1. HfPd$_{4}$Au$_{4}$(110) surface (space group I4/mmm, tetragonal), thickness t = 12.2 Å: PET-MAD-S 1.6 (machine-learned potential) γ$_{surf}$ 1.13 J m⁻²
2. ordered Rb$_{0.5}$K$_{0.5}$Au(010) surface (space group Amm2, orthorhombic), thickness t = 7.0 Å: GGA-PBEsol ionization potential (IP) 2.36 eV
3. Ag$_{4}$Al$_{3}$ (space group R3, rhombohedral), neutral aluminum vacancy, Ag-rich limit, 28-atom supercell: DFT-LDA (remark: doubtful: it includes the strain energy of another functional's geometry) formation energy E$_{f}$ 0.45 eV
4. MgLaRhSi$_{2}$(100) surface (space group I-4m2, tetragonal), thickness t = 10.3 Å: HISS DOS near E$_{F}$ (about ±0.2 eV) 0.438 states/eV per atom
5. Y$_{3}$IrAl$_{3}$SnGe (space group P3, trigonal), neutral interstitial carbon, periodic cell with 27 atoms: optB86b-vdW DOS near E$_{F}$ (about ±0.4 eV) 0.354 states/eV per atom
6. ordered Y$_{4}$Ge$_{2.5}$Sn$_{0.5}$ (space group I-4, tetragonal), neutral germanium vacancy (site 1 of 2), periodic cell with 28 atoms: r2SCAN+SOC DOS near E$_{F}$ (about ±0.4 eV) 0.575 states/eV per atom
7. MgCuInTe3 (space group Cm), (010) surface, 6.6 Å film: GGA-PBEsol ionization potential (IP) 4.88 eV
8. InGaAl2S6 (space group C2/c), neutral S vacancy (next to 1 Al, 1 Ga and 1 In), 40-atom cell: r2SCAN+rVV10 theoretical largest gap near E$_{F}$ 1.975 eV, theoretical ε(lowest unoccupied) − ε(highest occupied) 1.975 eV
9. LaAu$_{2}$ZnAl$_{2}$ (space group P-3m1, trigonal): r2SCAN+SOC DOS near E$_{F}$ (about ±0.2 eV) 0.457 states/eV per atom
10. Zr$_{5}$C$_{3}$N$_{2}$ (space group R-3m, rhombohedral), neutral nitrogen vacancy, 40-atom cell, μ$_{i}$ = μ$_{i}$(pure element): DFT-LDA (remark: doubtful: it includes the strain energy of another functional's geometry) formation energy E$_{f}$ 3.89 eV
11. Hf$_{3}$Nb$_{3}$CoSb$_{2}$ (space group P-62m, hexagonal): r²SCAN volumetric mass density 10.75 g/cm3, ⟨d$_{NN}$⟩ 2.725 Å, unit cell dimension a 7.506 Å, c-axis lattice parameter 3.535 Å, Nb–neighbour distance averaged over the 13 closest atoms 3.138 Å
12. NbRhNi$_{2}$(001) surface (space group Pmmn, orthorhombic), thickness t = 13.8 Å: r²SCAN γ$_{surf}$ 2.68 J m⁻²
13. Sc$_{4}$RuInGa$_{2}$ (space group R-3m, rhombohedral): r2SCAN+rVV10+SOC DOS near E$_{F}$ (about ±0.4 eV) 0.399 states/eV per atom
14. Ni$_{4}$Au$_{3}$In$_{3}$ (space group P2/m, monoclinic): r²SCAN enthalpy of formation -0.08 eV/atom
15. HfTiS2Se2 (space group C2/m), P substituting for S, 1 in 12: r2SCAN+D3(BJ) ΔE$_{sub}$ 2.59 eV
16. Mg$_{3}$Ga(10-11) surface (space group R-3m, rhombohedral), thickness t = 10.4 Å: DFT-LDA (remark: doubtful: it includes the strain energy of another functional's geometry) γ$_{surf}$ 0.71 J m⁻²
17. Hf3PtAl3Ge2 (space group P-62m), (10-10) surface, 11.7 Å film: r²SCAN DOS near E$_{F}$ (about ±0.2 eV) 0.491 states/eV per atom
18. La$_{2}$Rh$_{4}$ZnGa$_{3}$ (space group P-4m2, tetragonal), neutral gallium vacancy (4-fold site), 30-atom cell, μ$_{i}$ = μ$_{i}$(pure element): r2SCAN+rVV10+SOC (remark: doubtful: it includes the strain energy of another functional's geometry) formation energy E$_{f}$ 2.48 eV
19. Mg$_{3}$La$_{3}$PdAu$_{2}$ (space group P31m, trigonal), neutral gold vacancy, periodic cell with 54 atoms: GGA-PBEsol DOS near E$_{F}$ (about ±0.4 eV) 0.866 states/eV per atom
20. FeNi$_{2}$S$_{4}$ (space group I4$_{1}$/amd, tetragonal), substitutional germanium on the nickel site, substituted fraction x = 1/8: r²SCAN DOS near E$_{F}$ (about ±0.4 eV) 0.536 states/eV per atom
21. KLiTlSb (space group R3m), (11-20) surface, 7.1 Å film: r²SCAN theoretical minimum direct band gap 0.628 eV
22. Cu8In (space group I4/mmm): BEEF-vdW theoretical electronic band gap 0.00 eV
23. MnRu$_{2}$Al$_{5}$ (space group I4/mmm, tetragonal): PET-OMat-S (machine-learned potential) G$_{Hill}$ 76.75 GPa, E$_{VRH}$ 197.2 GPa, highest phonon frequency at q = 0 for the cell used in the calculation 416.7 cm-1, energy of mixing ΔE$_{mix}$ (reference states: Mn$_{3}$Al$_{5}$ and Ru$_{3}$Al$_{5}$, both in space group P4/mmm) 16.46 meV per atom, Poisson's ratio (Voigt–Reuss–Hill average) 0.284, longitudinal wave speed c$_{L}$ in a polycrystal 6.577 km/s
24. Cs2TeO2F4 (space group C2/m): SevenNet-l3i5 (machine-learned potential) average volume per atom 21.3 A^3/atom
25. BaSrVO$_{4}$ (space group Cmcm, orthorhombic): r²SCAN theoretical electronic band gap 0.00 eV
26. ordered Ge$_{2.5}$Si$_{1.5}$C$_{3}$ (space group P1, triclinic), neutral native germanium interstitial, 28-atom cell, μ$_{i}$ = μ$_{i}$(pure element): MACE-MPA-0 (machine-learned potential) formation energy E$_{f}$ 3.08 eV
27. Mn2InTaO6 (space group R3): WC maximum spin magnetic moment on a single atom 4.258 μB
28. ZrS (space group P4/nmm, tetragonal): LDA (VWN) DOS near E$_{F}$ (about ±0.4 eV) 0.613 states/eV per atom
29. Co$_{3}$Ag(11-20) surface (space group P-6m2, hexagonal), thickness t = 6.4 Å: HSE theoretical electronic band gap 0.00 eV
30. Mo$_{10}$B$_{5}$C (space group P2, monoclinic), pair in the close arrangement: HSE (remark: doubtful: it includes the strain energy of another functional's geometry) binding energy E$_{b}$ of the defect pair (negative for attraction) -0.476 eV
31. Ti5Co7 (space group P-3m1): r²SCAN (remark: doubtful) C$_{13}$ 102.1 GPa, C$_{33}$ 249.8 GPa, C$_{44}$ 31.37 GPa, maximum spin magnetic moment on a single atom 1.716 μB, Poisson's ratio (Voigt–Reuss–Hill average) 0.367, longitudinal wave speed c$_{L}$ in a polycrystal 5.545 km/s
32. TaMo$_{2}$S$_{6}$ (space group Cm, monoclinic), two-dimensional (2D) nanosheet, thickness 1 layer: HSE06+D3(BJ) DOS near E$_{F}$ (about ±0.2 eV) 0.197 states/eV per atom